First-principles data

## N_O + F near the interface of amorphous SiO2 on amorphous InGaZnO4, at a depth of 6.5 Å in amorphous InGaZnO4 from interface 1
hybrid DFT (HSE06) results
remark: one site in one model; one charge is only metastable; the glass itself may hold the carrier; includes a wider rearrangement of the stack; its depth differs with its charge; this method missed its lab check
transition level above valence band of amorphous InGaZnO4 (+1/0): 2.75 eV

## Mg in place of one Mo atom 4.6 Å below the Mo/Si-terminated tetragonal MoSi2(110) surface
RPBE on rescaled rev-vdW-DF2 geometries results
remark: the same calculation in rev-vdW-DF2 missed its lab check on pure metals
substitution energy (Mg taken from solid Mg, Mo returned to solid Mo): 3.18 eV

## C2H6 on the bare (110) surface of rutile SnO2, associative (non-dissociative) adsorption at 0.78 nm⁻²
r2SCAN+rVV10 results
net Bader charge on the adsorbate: 0.06 e
vacuum level shift on adsorption: -0.44 eV

## amorphous phase of In-Ga-Zn-O with 2:1:3 cation stoichiometry, O atom (bonded to 1 In, 1 Ga and 2 Zn; 2.88 Å from the defect) at an O vacancy holding one H (charge +1; as H on metal; the missing O was bonded to 2 In and 1 Ga; nearest metals In at 2.1 Å, In at 2.3 Å, Ga at 2.7 Å, Zn at 3.0 Å and Ga at 3.2 Å)
DFT (r2SCAN) results
remark: not checked against measurements; a learned potential made the glass; includes a lasting rearrangement of the glass; without the cell's charged background, about 0.2 eV higher per unit of positive charge; with the core hole its sign may differ
initial-state O 1s binding-energy shift (relative to its element's mean in the defect-free film): 0.50 eV
initial-state O 1s binding-energy shift (relative to the same atom without the defect): 0.39 eV

## an O vacancy with added H near the interface of SiO2 on the polar faces of GaN, 5.8 Å into the amorphous SiO2 from interface 1, the Ga face, (0001), of GaN against SiO2
HISS results
remark: one site in one model; the passivant doesn't stay bonded at the defect; the defect moves or rebonds away from this site; not checked against measurements
passivation reaction energy (negative if exothermic) exchanging atoms with H2 molecules (Fermi level at mid-gap of GaN): -1.22 eV

## gaseous TeCl(OEt), name: chloro(ethoxo)tellurium
binary-encounter-Bethe (BEB) theory on G0W0 levels//ωB97X-D3(BJ) results
remark: not checked against measurements
electron-impact ionization rate coefficient (Maxwellian electrons, kT = 2 eV): 6.6e-16 m³/s
electron-impact ionization rate coefficient (Maxwellian electrons, kT = 3 eV): 4.4e-15 m³/s
electron-impact ionization rate coefficient (Maxwellian electrons, kT = 5 eV): 2.5e-14 m³/s
electron-impact ionization rate coefficient (Maxwellian electrons, kT = 10 eV): 1.2e-13 m³/s

## amorphous phase of In-Ga-Zn-O with 1:2:1 cation stoichiometry, O atom (bonded to 1 In, 1 Ga and 2 Zn; 2.85 Å from the defect) at interstitial H (charge +1; as a hydroxyl; nearest metals Ga at 2.4 Å, Zn at 2.6 Å, Ga at 2.7 Å, Ga at 3.3 Å and In at 3.4 Å)
DFT (r2SCAN) results
remark: not checked against measurements; a learned potential made the glass; without the cell's charged background, about 0.2 eV higher per unit of positive charge; with the core hole its sign may differ
initial-state O 1s binding-energy shift (relative to its element's mean in the defect-free film): 0.24 eV
initial-state O 1s binding-energy shift (relative to the same atom without the defect): 0.11 eV

## amorphous phase of In-Ga-Zn-O with 3:2:1 cation stoichiometry, In atom (bonded to 5 O; 3.85 Å from the defect) at an O vacancy (charge 0; the missing O was bonded to 2 In, 1 Ga and 1 Zn; nearest metals Ga at 1.5 Å, In at 2.1 Å, In at 2.6 Å, Zn at 2.9 Å and Zn at 3.0 Å)
DFT (r2SCAN) results
remark: such values missed their lab check, which had only other elements; a learned potential made the glass
quadrupole coupling C_Q of ¹¹⁵In: 189 MHz
field-gradient asymmetry η: 0.70